DFT results

[r²SCAN with HSE06 band edges] Cu3In2GaSe6 [C2], Se vacancy, site 4c at 0.23 0.38 0.49, in the growth that favours it most: midgap formation energy = 1.25 eV